DFT results

At the DFT-PBEsol level, intermetallic Ti4CrWGa4 in P4/m, tetragonal shows a volume of 15.3 Å³/atom.
According to BLYP, rhenium aluminum gallium silicide (Re2AlGaSi2) in P4mm, tetragonal (1 + 1 superlattice) has a volume of 14.5 Å³/atom.
According to DFT-r2SCAN, BaLa2N2O2Sr in R3m, rhombohedral (1 + 1 superlattice) has a volume of 19.0 Å³/atom.
According to SOGGA, TaVIr2 in P4/mmm (1 + 1 superlattice) has a volume of 14.4 Å³/atom.